Calculated properties

When CdZn2Te3 (space group Imm2) is calculated with DFT (LDA) (remark: doubtful: it includes the strain energy of another functional's geometry), the ΔE_f is -0.34 eV per atom. We ran DFT-PBE on Fe2CoCu (space group #10) (ε_biax = +2.4% in the (001) plane) and found that its magnetization M is 1.72 μ_B/atom. We ran PET-OMAD-S (machine-learned potential) on Ca3AsPO8 (space group #160) (uniaxial [11-20] strain of +1%) and found that its atomic volume is 12.1 A^3/atom. We ran DFT (LDA) on InAsO4 (indium orthoarsenate) (space group #152) (ε_biax = +2.4% in the (0001) plane) and found that its electron effective mass m* is 0.40 m_0.